{"formula": "palladium monosilicide (PdSi)", "sg": "Pm-3m", "case": "under an applied pressure of 1.5 GPa", "xc": "DFT (r2SCAN)", "remark": "doubtful: it includes the strain energy of another functional's geometry", "H − H(Pnma) [meV per atom]": 321.9}